Calculated properties

zinc(II) oxide [I4/mmm, #139], neutral V_Zn, biaxial ε∥ = -0.8% on (001), 32 atoms/cell | PW91 (remark: doubtful: the moment doesn't fit the electron count, so bands are partly filled on this k-mesh) | calculated maximum bandgap in the neighbourhood of the Fermi energy 1.167 eV | calculated E_gap (HOMO-LUMO) 0.000 eV [experimental value: undoped ZnO (wurtzite, P63mc): band gap 3.2 eV]
In2GaAs3(100) surface [I-4m2, #119], 8.4 Å slab | PW91 | CBM depth below vacuum 4.04 eV
barium tritelluride(100) surface [P-42_1m, #113], 11.9 Å slab | DFT-PBE | calculated Eg 0.90 eV
β-molybdenum disilicide(0001) surface [P6_222, #180], 11.0 Å slab | revPBE | calculated Eg 0.00 eV
Be12Ti [C2/m, #12], neutral V_Be (10-fold site), 26 atoms per supercell | DFT-PBEsol | average displacement of first-nearest-neighbor atoms away from the defect site -0.021 Å | largest displacement magnitude among host-lattice atoms 0.083 Å
SnSiS2Se2 [Pm, #6], 2D sheet, 2L | optB88-vdW (remark: doubtful) | CBM depth below vacuum 5.69 eV
CZTSe [I-42m, #121], vanadium atom occupying a tin lattice site, 1 in every 4 substituted | vdW-DF-cx | M_tot per cell 0.926 μB | maximum local spin moment 1.339 μB
Th2Cu(101) surface [I4/mcm, #140], 11.1 Å slab | PET-OMat-S (machine-learned potential) | surface energy 1.05 J m-2